SnSi$_{7}$ [P3m1], ε$_{biax}$ = +2% in the (0001) plane, all other strains zero | GFN1-xTB (tight binding) | total energy per atom referenced to zero strain 9.190 meV atom⁻¹ | avg. in-plane stress (+ = tension) 3.088 GPa
HfW$_{2}$Si$_{6}$ [C222] | DFT-r2SCAN | average volume per atom 14.2 Å^3/atom
WTi$_{3}$Si$_{4}$ [Pm], at p = 7.5 GPa | rVV10 | average volume per atom 14.1 Å^3/atom
AlBNAs [P3m1], at p = 5 GPa | PET-OMat-S (machine-learned potential) | average volume per atom 12.3 Å^3/atom
Sc$_{3}$BiO$_{6}$ [R$\bar{3}$], ordered, space group R3, 12% unlike pairs | DFT-PBE (remark: doubtful: it includes the strain energy of another functional's geometry) | formation energy -2.86 eV/atom
NbWS$_{3}$Se, sheet | DFT-r2SCAN (remark: doubtful) | work function Φ 5.98 eV
Cd4HgS5 [P3m1], P3m1 order with 10% unlike pairs | PBE+D3 (remark: doubtful: it includes the strain energy of another functional's geometry) | formation energy -0.60 eV/atom
silver bismuth sulfide [R$\bar{3}$m] | DFT-PBE | computed bandgap energy 0.50 eV [experiment: AgBiS2 (cubic distorted rocksalt, Fm-3m): optical gap = 0.9 eV (bulk)]
tetragonal barium titanate, ε$_{biax}$ = -1% in the (001) plane | DFT-PBEsol | computed E$_{g}$ (direct) 2.296 eV [experiment: unstrained BaTiO3 (tetragonal, P4mm): smallest direct gap = 3.05 eV (single crystal, 298 K, from k^2 extrapolation, optical absorption edge)]
Sn$_{3}$GeTe$_{4}$ [R3m] | PET-MAD-S 1.6 (machine-learned potential) | average volume per atom 32.1 Å^3/atom
Ge3C [P3m1], +1.6% biaxial strain in the (0001) plane | DFT-r2SCAN | average volume per atom 17.7 Å^3/atom
NbMo$_{2}$ [P$\bar{3}$m1], ε$_{biax}$ = +2.4% in the (0001) plane | DFT-PBEsol | computed bandgap energy 0.00 eV
BaCaNb$_{2}$O$_{6}$ [Fm$\bar{3}$m], using the BaSrNb$_{2}$O$_{6}$ cell parameters | vdW-DF-cx | isotropic Poisson ratio (VRH) 0.287 | polycrystalline longitudinal sound velocity 7.191 km s⁻¹ | polycrystalline shear wave velocity 3.929 km s⁻¹ | Debye characteristic temperature from elastic data 548.9 K
manganese [I4/mmm], at p = 6 GPa | WC | density of electronic states g(E) within roughly 0.2 eV on either side of the Fermi level 1.392 states/eV per atom | ⟨v$_{F}$⟩ 4.255 10⁵ m/s
BaCo$_{9}$P$_{5}$ [P6$_{3}$/mmc] | DFT-PBE | average volume per atom 12.9 Å^3/atom
In$_{5}$Ga$_{3}$Se$_{5}$S$_{3}$ [Pm] | r2SCAN+D3(BJ) | minimum distance from Ga to its nearest neighbors 2.348 angstrom | distance from gallium to the furthest atom in its first coordination sphere 2.629 angstrom